Task: estimate the r2SCAN with HSE06 band edges result for Bᵢ in InAl₃As₄ [P4̄3m] (ordered alloy) (remark: a lower state may be missing; a further charge may be stable).
Answer: lowest stable charge state q -1 e